Computed values

r²SCAN+rVV10 predicts that layered hexagonal (held flat) AlN with B on 25% of the cation sites (stress-free, one quasi-random Al36B12N48 cell) has an average volume per cation of 18.76 Å3 and a unit-cell c/a ratio of 1.536.
ωB97M-V//ωB97X-D3(BJ) predicts that the gas-phase dissociative electron attachment e⁻ + Nb(vinyl)Cl4 → NbCl4⁻ + C2H3 (remark: not checked against measurements) has a 0 K thermochemical limit for the reaction of -0.79 eV.
optB88-vdW//r²SCAN+rVV10 predicts that the reaction HfCpCl3 → HfCl3* + C5H5* (HfCpCl3 = trichloro(cyclopentadienyl)hafnium) on bare Cu(111) (0.88 nm² cell) (remark: r2SCAN+rVV10 missed its lab check on barriers) has a reaction barrier from the adsorbed state of 0.91 eV and a transition-state level, with the zero of energy at the separated reactants of 0.18 eV.
LDA gives a coherent rutile TiO₂/GeO₂ multilayer with periodic (001) stacking (repeating sequence of 1 then 1 cation planes, unstressed cell) (remark: not checked against measurements) a formation energy from 0.5 rutile TiO₂ and 0.5 rutile GeO₂ of 12.3 meV per formula unit.
r²SCAN-D4//ωB97X-D3(BJ) gives the gas-phase dissociative electron attachment e⁻ + VO2Br → VO2 + Br⁻ (remark: not checked against measurements) a 0 K thermochemical limit for the reaction of 0.54 eV.
HSE06 predicts that a silicon vacancy (V_Si) near the interface of SiO₂ with (001)-oriented Si₀.₇₅Ge₀.₂₅ coherently strained to silicon (at a depth of 4.8 Å in the Si₀.₇₅Ge₀.₂₅ from interface 2, with 1 Ge + 3 Si as nearest neighbors) (remark: one site in one model; this method missed its lab check) has an isotropic Si-29 hyperfine coupling constant of the atom with the largest spin density, charge state -1 of -360.4 MHz.
r2SCAN predicts that a Zn atom (bonded to 3 O; to 4 O without the defect; 1.80 Å from the defect) at an O vacancy (charge +2; the missing O was bonded to 1 In, 1 Ga and 1 Zn; nearest metals Ga at 1.8 Å, Zn at 1.8 Å, In at 2.2 Å, Zn at 2.8 Å and Zn at 3.3 Å) in amorphous InGaZnO4 of low density (5.53 g/cm³) (remark: such values missed their lab check; a learned potential made the glass) has a C_Q (e²qQ/h) of ⁶⁷Zn of 55.6 MHz and an electric-field-gradient (EFG) asymmetry η of 0.18.
r2SCAN gives the N self-interstitial complexed with the H interstitial in wurtzite gallium nitride (P6₃mc) (charge +1, C1 symmetry, atom: the defect's H, with 1 N as neighbours) a maximum eigenvalue of the atom's 3×3 on-site Hessian block (all other atoms frozen) of 35.1 eV/Å², a middle eigenvalue of the on-site force-constant matrix with all other atoms held fixed of 7.81 eV/Å², a smallest eigenvalue of the on-site force-constant matrix with all other atoms held fixed of 4.49 eV/Å² and a harmonic zero-point energy difference (H minus D) of 99 meV.